First-principles data

Task: estimate the BEEF-vdW result for AlB₃NP₃ in Pm.
Answer: density of states within about 0.2 eV of the Fermi level 0.071 states/eV per atom

Task: estimate the SOGGA result for Ti₂Cu₃ in P4/nmm.
Answer: density of states within about 0.2 eV of the Fermi level 0.484 states/eV per atom, spin polarisation near the Fermi level -5.54 % and largest spin moment on one atom 0.242 μB